Computed values

thallium copper oxide TlCuO in P21/c by r2SCAN+U => G 7 GPa, Young's modulus 20 GPa
intermetallic CoCuBe4 in F-43m by DFT (PBEsol) => compression modulus 165 GPa
potassium yttrium scandium sulfide K3Y2ScS6 in C2/m by DFT (r2SCAN) => total (electronic + ionic) dielectric constant 11.9
Ge4Te5 in P-3m1, no spin by r2SCAN+rVV10 => crystal density 6.31 g cm⁻³, E_coh 3.23 eV/atom, total DOS at the Fermi energy 0.578 per eV per atom
copper beryllium oxide Cu2Be3O4 in R-3m by r2SCAN+U => crystal density 4.56 g cm⁻³, ΔE vs. competing phases 201 meV per atom
lutetium tungsten carbide LuWC2 in R-3m by DFT (r2SCAN) => crystal density 13.43 g cm⁻³, E_coh 7.26 eV/atom, total DOS at the Fermi energy 0.40 per eV per atom
cubic Laves phase Rh2Y by DFT (r2SCAN) => electrical resistivity due to phonon scattering at 300 K in the direction of highest conductivity (r²SCAN plus any spin-orbit coupling correction) 24.49 micro-ohm cm
zinc tin telluride ZnSnTe2 in R3m by hybrid DFT (HSE06) => cell volume per atom 32.4 Å^3/atom
Mg4Pd3Cu in Im-3m, (211) surface by DFT (r2SCAN) => WF 3.86 eV
(110) B2CNi2Sm surface in I4/mmm, NM calculation by DFT (r2SCAN) => surface energy per unit area 1.79 J m-2
thallium lutetium scandium telluride Tl2LuSc5Te10 in C2/m, (201) surface by DFT (r2SCAN) (remark: may be polar) => surface energy per unit area 0.33 J m-2
Al8AsCa12Sb15 in Pm, gap: HSE06 by r2SCAN with the gap of HSE06, with independent particles => thickness giving an optical density (OD) of 3 at a wavelength of 193 nm 53 nm, 193 nm refractive index (RI) of the film 1.07, Im(ñ) of the film at 193 nm 2.10
(010) Be7N6Si surface in Pmm2 by DFT (r2SCAN) => surface energy per unit area 1.77 J m-2
sodium tantalum oxide NaTaO2 in P-6m2, temperature: 300 by Boltzmann equation in PET-MAD, on a structure that the potential relaxed and DFT didn't => mean lattice thermal conductivity κL at 300 K (BTE, machine learning potential) 43.83 W/mK, lattice thermal conductivity along the most conductive direction at 300 K from the Boltzmann transport equation with a machine-learned potential 61.51 W/mK, LTC in the most thermally resistive direction at 300 K from the phonon Boltzmann equation with MLIP force constants 8.47 W/mK, κph anisotropy ratio (max/min, 300 K, MLFF + BTE) 7.26, average lattice thermal conductivity without isotope scattering at 300 K from the Boltzmann transport equation with a machine-learned interatomic potential 43.84 W/mK, avg. phonon linewidth/frequency (300 K, BTE, ML potential) 0.90 %
Al5Nb3O12 in Cmcm by hybrid DFT (HSE06) => calculated direct band gap 2.10 eV, calculated Eg (with SOC) 1.97 eV
intermetallic Zr2Nb3In in P4/mmm by anisotropic Eliashberg theory in r2SCAN => Tc within anisotropic Migdal-Eliashberg theory at the r2SCAN level 11.2 K
Al2GeO6Sr in P312 by DFT (r2SCAN) => magnetization M 0.00 μ_B/atom
(11-20) As2GaGeLiSi4 surface in P3m1 by r2SCAN+rVV10 => WF 4.88 eV
CuInP4Si2 in I-42m by HSE06+D3 => calculated direct band gap 1.17 eV, crystal density 3.94 g cm⁻³
GeMgO6Te in P312 by G0W0 with spin-orbit coupling => calculated Eg 5.63 eV
sodium tantalum nitride NaTa3N5 in Cmcm, (010) surface by DFT (r2SCAN) => WF 2.04 eV
barium lanthanum iron oxide Ba2LaFeO6 in Fm-3m by r2SCAN+U => maximum local moment m_max 2.80 Bohr magnetons, net magnetization 0.00 T, energetic preference for ferromagnetism over the lowest-lying alternative ordering -5 meV per magnetic atom
nickel(II) metavanadate (NiV2O6) in C2/m, (10-1) surface by DFT (r2SCAN) => surface energy per unit area 0.60 J m-2
BeS4Se4Ta4 in F-43m by Meep, on r2SCAN => photomask dense-line image contrast 96.3 %, reticle-induced offset in best focus between two pitches 5.4 nm